* Ru(0001), with a quarter layer of O in hcp hollows (2×2), surface Ru atom (bonded to 9 Ru, and to Cl of the adsorbate; 1.2 Å below the adsorbate-free surface's top heavy atom; one of 3 alike) beside reacted GeCl4 (split into Cl2Ge (on O and Ru) and 2 × Cl (on Ru)), coverage 0.99 per nm²: r²SCAN+rVV10 (remark: other products may be lower) Ru-Ru bond length (min) 2.57 Å, longest Ru–Ru bond length 2.72 Å, r(Ru_surf–Cl_ads) 2.44 Å